Calculated properties

r2SCAN meta-GGA run on Y6AsN2S2 (space group C2/m, No. 12) finished: magnitude of the N quadrupole coupling constant = 0.294 MHz, position of the highest-frequency peak in the nitrogen NQR spectrum = 0.239 MHz, Vzz at the S nucleus = 2.37 ×10²¹ V/m², EFG asymmetry (S) = 0.26, magnitude of the S quadrupole coupling constant = 3.97 MHz, position of the highest-frequency peak in the sulfur NQR spectrum = 2.01 MHz
r2SCAN meta-GGA run on intermetallic Hf2MnAl3 (space group R-3m, No. 166) finished: orbital-resolved DOS at EF for Hf 5d (eV⁻¹ per Hf atom) = 1.17, orbital-resolved DOS at EF for Mn 3d (eV⁻¹ per Mn atom) = 0.83, orbital-resolved DOS at EF for Al 3p (eV⁻¹ per Al atom) = 0.16
r2SCAN meta-GGA run on intermetallic La2PdAg (space group P21/m, No. 11) finished: elastic modulus c46 = 1.7 GPa
r2SCAN+rVV10 run on YBiTe (space group I4/mmm) finished: ε2 at 0.5 eV excluding the intraband (Drude) term = 4.8, ε2 at 0.75 eV excluding the intraband (Drude) term = 9.1, ε2 at 1 eV excluding the intraband (Drude) term = 8.4, ε2 at 1.25 eV excluding the intraband (Drude) term = 5.5, ε2 at 1.5 eV excluding the intraband (Drude) term = 5.3, ε2 at 2 eV excluding the intraband (Drude) term = 6.3
r2SCAN+rVV10 run on francium rubidium hydride Fr2RbH3 (space group I4/mmm, No. 139) finished: energy spacing of the two uppermost valence bands = 0.09 eV
r2SCAN+U run on olivine NiMgSiO4 finished: B/G = 1.81, longitudinal elastic wave velocity (vl) = 7.85 km s⁻¹, transverse elastic wave velocity vt = 4.43 km s⁻¹, mean sound speed = 4.93 km s⁻¹, Debye temperature (ΘD) = 675 K, minimum lattice thermal conductivity = 2.0 W m-1 K-1
r2SCAN meta-GGA run on ordered Ga0.5Al0.5P (space group R3m, No. 160) finished: CBM effective mass = 0.37 m0
r2SCAN meta-GGA run on intermetallic VMo8 (space group I4/mmm, No. 139) finished: DOS(EF) = 0.46 per eV per atom
r2SCAN + spin-orbit coupling run on TlSe-type InTlTe2 finished: SOC-induced valence-band spin splitting = 0.00 meV, VB spin-splitting coefficient α = 0.00 eV Å, conduction-band spin splitting Δc = 0.00 meV, k-linear conduction-band spin-splitting coefficient = 0.00 eV Å
r2SCAN meta-GGA run on intermetallic Zr3Co8Ir (space group R3m, No. 160) finished: DOS at EF with SOC = 0.76 per eV per atom, E_coh (SOC) = 5.26 eV per atom
r2SCAN meta-GGA run on Nb3C2P (space group P63/mmc, No. 194) finished: intensity reflection coefficient at 450 nm = 59 %, intensity reflection coefficient at 550 nm = 61 %, intensity reflection coefficient at 633 nm = 61 %, intensity reflection coefficient at 650 nm = 61 %
r2SCAN+rVV10 run on C26H36N4O6 (space group P-1, No. 2) finished: E_f = -0.28 eV per atom